In4BAs3Sb2 (R3m), +0.5% biaxial strain in the (11-20) plane by DFT (PBEsol) → V/N 27.5 Å3/atom